single O vacancy in the near-interface region of an amorphous Al2O3/(-201)-oriented β-Ga2O3 structure, 2.6 Å deep in the a-Al2O3 layer measured from interface 2, bonded to 3 Al; r2SCAN (remark: one site in one model; a metastable level in HSE06; the same calculation in HSE06 missed its lab check); transition level above valence band of β-Ga2O3 (+1/0): 2.66 eV